## Ag3VS4 (space group I-42m)
r2SCANh results
volume: 22.2 Å^3/atom

## NaGdMg2Mo6O16 (space group P3m1)
r2SCAN+U results
remark: the magnetic order is undecided
total magnetic moment per atom: 0.27 Bohr magnetons per atom

## YMoS3 (space group R-3)
HSE06 results
theoretical direct band gap: 2.11 eV
theoretical electronic band gap Eg with SOC included: 2.10 eV

## BaSr2La3Te6 (space group P4/mmm)
r2SCAN+rVV10 results
B0: 47 GPa